DFT results

Co2FeSi [#225], Na-on-Co substitution, site fraction 1/16 by r²SCAN -> density of states within about 0.4 eV of the Fermi energy 0.323 states/eV per atom, degree of spin polarisation around EF -12.27 %, total spin magnetic moment of the cell 45.88 μB, maximum local spin moment 3.140 μB
Al1 Ga2 Ru1 Sc3 Zn2 [Amm2, orthorhombic] by r²SCAN -> theoretical bandgap 0.00 eV
Cu2 Hg1 In2 S5 [Cm, monoclinic] by HSE06 (remark: doubtful: it includes the strain energy of another functional's geometry) -> formation energy per atom -0.55 eV per atom
Hg1 S2 Zn1, thin film exposing the (100) face, about 10 Å thick (on the ordered crystal's own axes), with Se for the outermost S by r2SCAN-L -> ionization potential (IP) 5.71 eV